First-principles data

Q: What does r2SCAN+rVV10 give for antipolar orthorhombic (Pbca) HfO2 (clamped to the polar phase's (011) plane at +1% biaxial strain, in its own lowest orientation)?
A: The mean Bader net atomic charge on hafnium is 2.73 e and the mean Bader net atomic charge on oxygen is -1.37 e.